Calculated properties

Calculations on H2 Nb1 Sc1 [Pmmm] (+3.6% biaxial strain in the (100) plane, other dimensions held) with PET-MAD-S 1.6 (machine-learned potential) yield a lowest optical phonon frequency at Γ (imaginary shown as negative) of 198.8 1/cm.
With DFT-PBE, we obtain for ZrPdSn [F-43m] (-0.75% biaxial strain in the (111) plane) a lowest optical phonon frequency at Γ (imaginary shown as negative) of 169.1 1/cm.
Calculations on O2 Si1 [Cc] with DFT-PBEsol yield a lowest optical phonon frequency at Γ (imaginary shown as negative) of 40.73 1/cm, an average high-frequency dielectric constant of 2.205 and a directionally averaged long-wavelength refractive index of 1.485. In experiments on O2 Si1 (Cc), the refractive index is 1.47 (tridymite, at 589 nm, average over directions). In experiments on O2 Si1 (α-quartz, P3121), the electronic permittivity is 2.4.
With PBE+D3(BJ), we obtain for 6H-CdI2 [P-3m1] (+3% biaxial strain in the (0001) plane, other dimensions held) a lowest optical phonon frequency at Γ (imaginary shown as negative) of 10.73 1/cm.
Calculations on In1 Te1 [Fm-3m] (-3% uniaxial strain along [001], other dimensions held) with DFT-PBE yield a lowest optical phonon frequency at Γ (imaginary shown as negative) of 73.04 1/cm.
With Tersoff (force field), we obtain for Ge1 Si2 [P3m1] (-1% uniaxial strain along [0001]) a lowest optical phonon frequency at Γ (imaginary shown as negative) of 105.0 1/cm.
Calculations on Al1 Ga1 P1 Sb1 [R3m] with DFT-PBE yield a lowest optical phonon frequency at Γ (imaginary shown as negative) of -53.11 1/cm.
With DFT-PBEsol, we obtain for defect chalcopyrite HgGa2S4 [I-4] (+2% uniaxial strain along [001]) a lowest optical phonon frequency at Γ (imaginary shown as negative) of 59.82 1/cm, an average high-frequency dielectric constant of 6.895 and a directionally averaged long-wavelength refractive index of 2.626. Measurements on unstrained HgGa2S4 (I-4) find a refractive index of 2.5979 (at 549.5 nm, along c, 298 K).
Calculations on cubic Cs2AgInCl6 (+2% uniaxial strain along [111]) with DFT-PBEsol yield a lowest optical phonon frequency at Γ (imaginary shown as negative) of 31.23 1/cm.
With PBE+D3(BJ), we obtain for CuPt-ordered InGaSb2 [R3m] (-2.4% biaxial strain in the (0001) plane) a lowest optical phonon frequency at Γ (imaginary shown as negative) of 58.05 1/cm.
Calculations on Nb1 Si4 Ta1 Zr2 [Pmmm] with PET-MAD-S 1.6 (machine-learned potential) yield a lowest optical phonon frequency at Γ (imaginary shown as negative) of -122.5 1/cm.
Calculations on Cd2 Te3 Zn1 [Imm2] (-2% biaxial strain in the (010) plane) with DFT-PBEsol yield a lowest optical phonon frequency at Γ (imaginary shown as negative) of 31.19 1/cm.